Simulation summary

Task: estimate the r2SCAN+rVV10//rev-vdW-DF2 result for the elementary step CH2NH2* + * → CHNH2* + H* on Cu(111) (remark: the same calculation in rev-vdW-DF2 missed its lab check).
Answer: reaction barrier measured from the adsorbed reactant 1.10 eV

Task: estimate the rev-vdW-DF2 result for CHNH2* dissociation into NH2* and CH* on Ir(111) (remark: this method missed its lab check).
Answer: reaction barrier measured from the adsorbed reactant 1.09 eV

Task: estimate the RPBE//rev-vdW-DF2 result for *MoF6 → *MoF5 + *F on Mo(110) predosed with zinc to 14.3 atoms nm⁻² (slab area 1.12 × 10⁻¹⁴ cm² per cell) (remark: DFT didn't follow the whole path).
Answer: reaction barrier measured from the adsorbed reactant 1.10 eV and apparent activation barrier, referenced to the gas-phase reactant 0.25 eV

Task: estimate the RPBE//rev-vdW-DF2 result for the reaction HCO* → CO* + H* on Si-terminated Mo3Si(110) (remark: the saddle is mainly another motion than the bond's breaking).
Answer: reaction barrier measured from the adsorbed reactant 0.28 eV

Task: estimate the RPBE//rev-vdW-DF2 result for the CH2NH2* ⟶ CH2NH* + H* dissociation on the mixed Ru/Si-terminated (110) facet of RuSi (CsCl type).
Answer: reaction barrier measured from the adsorbed reactant 1.33 eV

Task: estimate the r2SCAN+rVV10//rev-vdW-DF2 result for Ru(PF2)2* dissociation into Ru(PF2)* and PF2* on Ru(0001) (remark: the same calculation in rev-vdW-DF2 missed its lab check; the saddle has no imaginary mode on a rigid slab).
Answer: reaction barrier measured from the adsorbed reactant 0.26 eV

Q: What does RPBE//rev-vdW-DF2 give for the fragmentation of adsorbed CH3N(CH3)CH2CHN(CH3)CH3 into CH3N(CH3)CH2CH and N(CH3)2 adspecies on Si-terminated CoSi2(111)?
A: The reaction barrier measured from the adsorbed reactant is 0.51 eV.

Q: What does r2SCAN+rVV10//rev-vdW-DF2 give for the reaction Al(N(CH3)2)2(Cp)* → Al(N(CH3)2)2* + (Cp)* on Al/Co-terminated CoAl(110) (remark: the same calculation in rev-vdW-DF2 missed its lab check; the program warned about an electronic state; the energy of spin polarization is rev-vdW-DF2's; the slab's lower magnetic state isn't used)?
A: The reaction barrier measured from the adsorbed reactant is 0.55 eV.

Task: estimate the r2SCAN+rVV10//rev-vdW-DF2 result for the reaction SiH2N(CH3)2* → N(CH3)2* + SiH2* on Si/Ti-terminated C54-TiSi2(131) (axes a < b < c) (remark: the same calculation in rev-vdW-DF2 missed its lab check).
Answer: reaction barrier measured from the adsorbed reactant 0.33 eV

Q: What does optB88-vdW//rev-vdW-DF2 give for the elementary step CHCCCH2CHC* + * → CHCCCHCHC* + H* on Rh(211) (remark: the same calculation in rev-vdW-DF2 missed its lab check)?
A: The reaction barrier measured from the adsorbed reactant is 1.08 eV.

Task: estimate the optB88-vdW//rev-vdW-DF2 result for SiHBr3(ads) → SiHBr2(ads) + Br(ads) on Si-terminated NbSi2(10-12) (remark: the same calculation in rev-vdW-DF2 missed its lab check; a lower path, on which other bonds change too, may exist; further bonds break past the saddle).
Answer: reaction barrier measured from the adsorbed reactant 0.32 eV and apparent activation barrier, referenced to the gas-phase reactant -0.24 eV

Task: estimate the optB88-vdW//rev-vdW-DF2 result for the elementary step PF2O* + * → PF2* + O* on Co(0001) (remark: the same calculation in rev-vdW-DF2 missed its lab check).
Answer: reaction barrier measured from the adsorbed reactant 1.12 eV

Task: estimate the r2SCAN+rVV10//rev-vdW-DF2 result for the reaction SiCl* → Cl* + Si* on Si-terminated tetragonal MoSi2(112) (remark: the same calculation in rev-vdW-DF2 missed its lab check; the surface itself rearranges; the saddle has no imaginary mode on a rigid slab; the saddle is mainly another motion than the bond's breaking).
Answer: reaction barrier measured from the adsorbed reactant 0.52 eV

Q: What does optB88-vdW//rev-vdW-DF2 give for the dissociation of adsorbed Cp into adsorbed cyclo[CCHCHCHCH] and an adsorbed H atom on the Al-terminated Al3Ti(110) surface (remark: the same calculation in rev-vdW-DF2 missed its lab check)?
A: The reaction barrier measured from the adsorbed reactant is 1.10 eV.

Q: What does optB88-vdW//rev-vdW-DF2 give for the decomposition AlH3I* → AlH3* + I* over Al-terminated γ-TiAl(110) (remark: the same calculation in rev-vdW-DF2 missed its lab check; a bond is so stretched that an adsorbate may be little more than its pieces)?
A: The reaction barrier measured from the adsorbed reactant is 0.53 eV.

Task: estimate the RPBE//rev-vdW-DF2 result for the reaction Ir(cyclo[CCHCHCHCH])* → Ir* + cyclo[CCHCHCHCH]* on Si-terminated IrSi(011) (axes b < a < c) (remark: the saddle has no imaginary mode on a rigid slab).
Answer: reaction barrier measured from the adsorbed reactant 1.66 eV

Q: What does RPBE//rev-vdW-DF2 give for the reaction Al(CH3)3* → Al(CH3)2* + CH3* on Al-terminated θ-CuAl2(001) precovered with 1.6 dmap per nm² (1.83 nm² cell, dmap: 1-dimethylamino-2-propoxide) (remark: the layer rearranges into a higher form than its reference, and a lower one may exist; the reactant is unbound in this method, so this means little; the top lies below the separated reactants or products)?
A: The reaction barrier measured from the adsorbed reactant is -0.04 eV.

Task: estimate the RPBE//rev-vdW-DF2 result for cyclo[CH(SiH2)CHCHCHCH]* -> cyclo[CH(SiH)CHCHCHCH]* + H* on Si-terminated NiSi2(111) (remark: the saddle has no imaginary mode on a rigid slab; the barrier may be too low, as DFT didn't follow the whole path).
Answer: reaction barrier measured from the adsorbed reactant 0.97 eV

Task: estimate the optB88-vdW//rev-vdW-DF2 result for the reaction Ni(tmeda)* → Ni* + tmeda* on Ni(111) (tmeda: tetramethylethylenediamine) (remark: the same calculation in rev-vdW-DF2 missed its lab check; DFT didn't follow the whole path).
Answer: reaction barrier measured from the adsorbed reactant 1.58 eV

Q: What does rev-vdW-DF2 give for the reaction RhH(PF3)4* → RhH(PF3)3* + PF3* on Si-terminated MnP-type RhSi(011) (axes b < a < c) precovered with 5.1 I per nm² (slab area 1.58 × 10⁻¹⁴ cm² per cell) (remark: this method missed its lab check on clean surfaces' barriers; the layer rearranges into a higher form than its reference, and a lower one may exist; the search may have missed a lower arrangement of the layer)?
A: The reaction barrier measured from the adsorbed reactant is 1.09 eV and the apparent activation barrier, referenced to the gas-phase reactant is 0.66 eV.

Task: estimate the rev-vdW-DF2 result for CH3CH(CH3)NCCHN* → CH3C(CH3)NCCHN* + H* on Co/Si-terminated CoSi(100) (remark: this method missed its lab check).
Answer: reaction barrier measured from the adsorbed reactant 1.00 eV

Q: What does RPBE//rev-vdW-DF2 give for SiHCH3(ads) → SiCH3(ads) + H(ads) on Si-terminated PtSi(011) (axes b < a < c)?
A: The reaction barrier measured from the adsorbed reactant is 0.49 eV.

Task: estimate the RPBE//rev-vdW-DF2 result for the reaction AlH3(N(CH3)3)* → AlH2(N(CH3)3)* + H* on Al-terminated Al3Ta(110) (remark: the saddle is mainly another motion than the bond's breaking; the top lies below the separated reactants or products).
Answer: reaction barrier measured from the adsorbed reactant 0.14 eV and apparent activation barrier, referenced to the gas-phase reactant -0.62 eV

Task: estimate the optB88-vdW//rev-vdW-DF2 result for the elementary step TiNI2* → TiI2* + N* over the TiN(100) facet terminated by both nitrogen and titanium (remark: the same calculation in rev-vdW-DF2 missed its lab check; a much lower path may exist).
Answer: reaction barrier measured from the adsorbed reactant 3.54 eV

Task: estimate the RPBE//rev-vdW-DF2 result for Al(CH3)2* dissociation into Al(CH3)* and CH3* on the Al/Sc-terminated Al3Sc(111) surface.
Answer: reaction barrier measured from the adsorbed reactant 0.89 eV

Q: What does RPBE//rev-vdW-DF2 give for Al(N(CH3)2)3Cl* → Al(N(CH3)2)2Cl* + N(CH3)2* on the Al/Ni-terminated NiAl(110) surface?
A: The reaction barrier measured from the adsorbed reactant is 0.20 eV.

Task: estimate the r2SCAN+rVV10//rev-vdW-DF2 result for the decomposition of MoNF4* to MoF4* + N* on the Mo/N-terminated (001) surface of β-Mo2N (remark: the same calculation in rev-vdW-DF2 missed its lab check; may include the slab's own magnetism).
Answer: reaction barrier measured from the adsorbed reactant 1.46 eV

Task: estimate the r2SCAN+rVV10//rev-vdW-DF2 result for the fragmentation of adsorbed RuO(OH) into RuO and OH adspecies on Al-terminated RuAl(100) (remark: the same calculation in rev-vdW-DF2 missed its lab check).
Answer: reaction barrier measured from the adsorbed reactant 0.84 eV

Task: estimate the rev-vdW-DF2 result for the reaction SiI3N(C(CH3)(NCH3))(CH3)* → Me-amd* + SiI3* on Ni/Si-terminated NiSi(111) (Me-amd: N,N'-dimethylacetamidinate) (remark: this method missed its lab check; a lower, chelated state may have been missed; a lower path, on which other bonds change too, may exist; only an estimate, as no saddle converged).
Answer: reaction barrier measured from the adsorbed reactant 0.72 eV

Q: What does optB88-vdW//rev-vdW-DF2 give for the reaction Ni(cyclo[CCHCHCHCH])* → Ni* + cyclo[CCHCHCHCH]* on Ni-terminated δ-Ni2Si(100) (axes b < a < c) (remark: the same calculation in rev-vdW-DF2 missed its lab check; the saddle has no imaginary mode on a rigid slab)?
A: The reaction barrier measured from the adsorbed reactant is 0.64 eV.